We ran r²SCAN on In on Si's site in WSi2 (I4/mmm) (rich limits set by the pure elements or spontaneous vacancies, ignoring other compounds) (remark: not checked against measurements; may not be converged with the cell's size) and found that its dissolution energy of In from bulk In (W-rich) is 1.87 eV and its dissolution energy of In from bulk In (Si-rich) is 2.34 eV.
We ran rev-vdW-DF2 on the band of the bend of OH bonded to Ga (the lower in wavenumber of 2 such; 2 modes per cell) on GaN(0001) with 0.75 ML OH and 0.25 ML H2O on the top-layer Ga atoms (1.0 nm² surface cell) (remark: not checked against measurements; the slab has an unscreened polarization field) and found that its IR band intensity per simulation cell (electric field along the surface normal) is 19 km/mol.
We ran PBEsol ΔSCF on HSE06 geometries on an O atom (bonded to 2 Al at 1.84 to 1.85 Å and 1 In at 2.13 Å; 3.7 Å from the defect's centre; 1.6 Å into the amorphous Al2O3 from the interface) at an O vacancy with added 2 H (charge +4; 0.3 Å into the amorphous InGaZn4O7 from the interface) in a stack of amorphous InGaZn4O7 capped with amorphous Al2O3 (remark: atoms' shifts narrowly missed their lab check; one small model of the interface; includes a wider rearrangement of the stack; atoms move off their sites; the passivant doesn't stay bonded at the defect; includes this model's interface dipole) and found that its O 1s XPS peak shift toward higher binding energy from the average position inside the amorphous InGaZn4O7 before the defect is introduced is 1.02 eV, its ΔE_init(O 1s) relative to the mean binding energy inside defect-free a-InGaZn4O7 is 0.25 eV and its ΔBE(O 1s), final-state component, w.r.t. avg. BE inside defect-free a-InGaZn4O7 is 0.77 eV.
When a slab model of the orthorhombic Pca21 HfO2 (100) surface (free-standing, 6 cation layers) (polar axis c, 1×2 cell, bare, doped with 1 Ti for Hf per 51 Å² cell, dopants in the outermost cation layer) is calculated with PBEsol on r2SCAN+rVV10 geometries (remark: not checked against measurements), the solution energy relative to rutile TiO2 and monoclinic HfO2 is -0.805 eV per Ti and the dopant-induced shift in the vacuum-level step ΔE_vac (dopant side minus far side) is 0.74 eV.
When a complex of an In vacancy and N on the O site in IGZO (P2/m) (Ga and Zn ordered in rows, charge 0, spin 1, on the In site with 6 O at a mean 2.19 Å and the O site with 1 Ga and 3 In at a mean 2.15 Å, about C1 symmetry, nucleus: In with 5 O at 2.09 to 2.26 Å and 1 N at 2.45 Å, 2.45 Å from the atom with the most spin) is calculated with DD-PBE0 on HSE06 geometries, the NQCC of ¹¹⁵In is 216 MHz and the net unpaired spin inside the atomic Voronoi polyhedron is 0.034 electrons.
When vacancy-mediated Si diffusion in TiAlN2 (I4_1/amd) (ordered compound, not a random alloy, X_N–V_N pair (X = migrating atom)) is calculated with PBEsol on r2SCAN geometries (remark: the same calculation in r2SCAN missed its lab check; diffusion in real samples may be far faster), the equilibrium-vacancy diffusion activation energy with the chemical potential set by N2 is 6.26 eV.
When a single ruthenium adatom on ruthenium (0001) with silicon on a quarter of the top-layer lattice sites is calculated with transition-state theory on RPBE with PBEsol's prefactor (remark: not checked against measurements; the added element's arrangement is assumed; the prefactor is assumed, and may be tenfold off), the surface exchange rate per path for the adatom at 25 °C is 3.5e-05 s⁻¹, the surface exchange rate per path for the adatom at 100 °C is 0.092 s⁻¹, the surface exchange rate per path for the adatom at 250 °C is 740 s⁻¹ and the surface exchange rate per path for the adatom at 400 °C is 110000 s⁻¹.
We ran r2SCAN ΔSCF on r2SCAN+rVV10 geometries on an F atom (bonded to Ti; one of 2 alike) of intact adsorbed TiF4 on uncovered (111) face of iridium (surface coverage 0.98 nm⁻²) (remark: not checked against measurements) and found that its BE(F 1s) + Φ(adsorbate-free surface) − BE(F 1s, F bonded to Ti in TiF4 gas) is -3.99 eV, its F 1s BE shift, initial-state part (adsorbate-free surface WF added, reference: F bonded to Ti in gas-phase TiF4) is -1.37 eV and its screening term in ΔEB(F 1s) relative to Ti-bound F in TiF4(g), with the adsorbate-free work function φ added to the Fermi-referenced EB is -2.62 eV.
We ran GGA-PBEsol on a 4-atom Bi cluster on bare cubic TaN(100), distorted (lowest form found, unreacted with the surface) (remark: the same calculation in r2SCAN+rVV10 missed its lab check; a soft, vacancy-free slab, unlike the real crystal) and found that its energy gain per atom on clustering of isolated adatoms (positive if clustering is favorable) is 0.37 eV, its binding energy of one atom to the rest of the adsorbed cluster, relative to an isolated adatom (positive if bound) is 0.46 eV, its Eb = (E_slab + n E_atom − E_cluster/slab)/n is 3.33 eV and its splitting energy into 2-atom + 2-atom adsorbed clusters is 0.63 eV.
When the gas-phase reaction Zn(OMe)2 + HF → ZnF(OMe) + MeOH is calculated with CCSD(T)//PBE0-D3(BJ) (remark: not checked against measurements), the ΔH(298 K) of reaction is -29.0 kJ mol⁻¹.
When the gas-phase proton-transfer reaction Al(CH3)2Cl + HCOOH → Al(HCOO)(CH3)2 + HCl is calculated with transition-state theory with Eckart tunneling on PW6B95-D3(BJ)//ωB97X-D3(BJ) (remark: the same calculation in ωB97M-V missed its lab check on rates; overstated, as the saddle lies below the reactants), the log10 of the high-pressure-limit rate constant (cm³ molecule⁻¹ s⁻¹) at 100 °C is -12.3, the log10 of the high-pressure-limit rate constant (cm³ molecule⁻¹ s⁻¹) at 200 °C is -12.7, the log10 of the high-pressure-limit rate constant (cm³ molecule⁻¹ s⁻¹) at 300 °C is -12.8 and the log10 of the high-pressure-limit rate constant (cm³ molecule⁻¹ s⁻¹) at 400 °C is -12.9.
When a vacuum-separated HfO2 (100) slab containing 8 cation planes and constructed from the antipolar orthorhombic structure (space group Pbca) (bare slab, Miller indices for a 10.0 × 5.2 × 5.0 Å cell) is calculated with r2SCAN+rVV10 (remark: not checked against measurements; the k-mesh can miss a band edge), the average ionization potential of the two surfaces is 7.45 eV, the depth of the conduction band minimum below the vacuum level, averaged over both faces is 3.14 eV and the computed band-gap energy (counting any surface states) is 4.31 eV.